PBE0-D3(BJ)//ωB97X-D3(BJ) predicts that dissociative ionization of gaseous Mo(PF3)2 to Mo(PF3)⁺ + PF3 + 2e⁻ by electron impact (remark: not checked against measurements; a ground state's spin is unsure) has a thermochemical threshold at 0 K of 7.78 eV.
r²SCAN-D4//ωB97X-D3(BJ) gives the gas-phase ion-pair formation e⁻ + i-C3F7CN → CF3CF(CF2)CN⁺ + F⁻ + e⁻ (parent molecule: heptafluoroisobutyronitrile) (remark: not checked against measurements) a thermochemical threshold at 0 K of 11.09 eV.
ωB97M-V//ωB97X-D3(BJ) predicts that the gas-phase dissociative ionization e⁻ + GeF4(py) → GeF4 + pyridine⁺ + 2 e⁻ (py: pyridine) (remark: not checked against measurements) has a thermochemical threshold at 0 K of 9.93 eV.
r²SCAN-D4//ωB97X-D3(BJ) predicts that electron-impact ion-pair formation from gas-phase GeCl2(PH3) giving GeCl(PH3)⁺ and Cl⁻ (remark: not checked against measurements) has a thermochemical threshold at 0 K of 7.04 eV.
B2GP-PLYP-D3(BJ)//ωB97X-D3(BJ) predicts that electron-impact ion-pair formation from gas-phase HfCl2(NH2)2 yielding HfCl2(NH2)⁺ and NH2⁻ (remark: not checked against measurements) has a thermochemical threshold at 0 K of 11.06 eV.
ωB97M-V//ωB97X-D3(BJ) gives the gas-phase dissociative ionization e⁻ + RhCp(CO)(SMe2) → Rh(CO)(SMe2)⁺ + Cp + 2 e⁻ (remark: not checked against measurements; a ground state's spin is unsure) a thermochemical threshold at 0 K of 10.03 eV.
CCSD(T)//ωB97X-D3(BJ) predicts that the gas-phase dissociative ionization e⁻ + IrH2Cl2 → IrH2Cl + Cl⁺ + 2 e⁻ (remark: not checked against measurements) has a thermochemical threshold at 0 K of 16.25 eV.
PBE0-D3(BJ)//ωB97X-D3(BJ) predicts that the gas-phase dissociative ionization e⁻ + PCl → P + Cl⁺ + 2 e⁻ (remark: not checked against measurements) has a thermochemical threshold at 0 K of 16.45 eV.
r²SCAN-D4//ωB97X-D3(BJ) predicts that the gas-phase dissociative electron attachment e⁻ + Ir(acac)(CO)2 → Ir(acac)(CO)⁻ + CO (acac: acetylacetonato) (remark: not checked against measurements) has a thermochemical threshold at 0 K of 1.54 eV.
ωB97M-V//ωB97X-D3(BJ) gives electron-impact ion-pair formation from gas-phase SnFI2 giving SnFI⁺ and I⁻ (remark: not checked against measurements) a thermochemical threshold at 0 K of 6.93 eV.
ωB97M-V//ωB97X-D3(BJ) predicts that the gas-phase dissociative electron attachment e⁻ + acnac → CH3C(O)CHC(CH3)N + CH3⁻ (parent molecule: the neutral radical of the 4-methylamino-3-penten-2-onato ligand) (remark: not checked against measurements) has a thermochemical threshold at 0 K of 3.01 eV.
r²SCAN-D4//ωB97X-D3(BJ) gives ion-pair production in the gas phase (e + AlH2(PH3) → PH3⁺ + AlH2⁻ + e) (remark: not checked against measurements) a thermochemical threshold at 0 K of 9.44 eV.
B2GP-PLYP-D3(BJ)//ωB97X-D3(BJ) gives the gas-phase dissociative electron attachment e⁻ + MoCl(NCMe) → Mo(NCMe) + Cl⁻ (NCMe: acetonitrile) (remark: not checked against measurements; a ground state's spin is unsure) a thermochemical threshold at 0 K of 1.06 eV.
B2GP-PLYP-D3(BJ)//ωB97X-D3(BJ) predicts that the gas-phase dissociative ionization e⁻ + Rh(MeCp) → Rh + MeCp⁺ + 2 e⁻ (remark: not checked against measurements; a ground state's spin is unsure; an atom's spin-orbit lowering may be too small) has a thermochemical threshold at 0 K of 11.03 eV.
B2GP-PLYP-D3(BJ)//ωB97X-D3(BJ) gives the gas-phase EI fragmentation pathway SnBr3 + e⁻ → SnBr2 + Br⁺ + 2e⁻ (remark: not checked against measurements) a thermochemical threshold at 0 K of 13.06 eV.
CCSD(T)//ωB97X-D3(BJ) gives electron-impact ion-pair formation from gas-phase MgF(NH2) yielding MgF⁺ and NH2⁻ (remark: not checked against measurements) a thermochemical threshold at 0 K of 10.64 eV.
PBE0-D3(BJ)//ωB97X-D3(BJ) predicts that the gas-phase EI fragmentation pathway TiH3 + e⁻ → TiH2 + H⁺ + 2e⁻ (remark: not checked against measurements) has a thermochemical threshold at 0 K of 16.05 eV.
PBE0-D3(BJ)//ωB97X-D3(BJ) gives the W(PH3)⁻ (rearranged structure) + CO product channel of electron attachment to W(CO)(PH3) in the gas phase (remark: not checked against measurements) a thermochemical threshold at 0 K of -0.03 eV.
PBE0-D3(BJ)//ωB97X-D3(BJ) predicts that the reaction WOI2(g) + e⁻ → WOI⁻(g) + I(g) (remark: not checked against measurements; a ground state's spin is unsure) has a thermochemical threshold at 0 K of 1.68 eV.
r²SCAN-D4//ωB97X-D3(BJ) predicts that the gas-phase dissociative ionization e⁻ + SiH(NHtBu)2 → Si(NHtBu)2⁺ + H + 2 e⁻ (remark: not checked against measurements) has a thermochemical threshold at 0 K of 8.99 eV.
PBE0-D3(BJ)//ωB97X-D3(BJ) gives the gas-phase dissociative ionization e⁻ + GeFCl → GeCl⁺ + F + 2 e⁻ (remark: not checked against measurements) a thermochemical threshold at 0 K of 12.72 eV.
B2GP-PLYP-D3(BJ)//ωB97X-D3(BJ) gives the gas-phase dissociative ionization e⁻ + W(C2H4)(CO)4 → W(CO)4 + C2H4⁺ + 2 e⁻ (remark: not checked against measurements) a thermochemical threshold at 0 K of 12.07 eV.
B2GP-PLYP-D3(BJ)//ωB97X-D3(BJ) predicts that Cl⁻ production by DEA to gas-phase SiHClBr with SiHBr as the neutral fragment (remark: not checked against measurements) has a thermochemical threshold at 0 K of -0.16 eV.
r²SCAN-D4//ωB97X-D3(BJ) predicts that the gas-phase dissociative electron attachment e⁻ + ZnH(hmds) → Zn(hmds)⁻ + H (hmds: bis(trimethylsilyl)amido) (remark: not checked against measurements) has a thermochemical threshold at 0 K of 1.74 eV.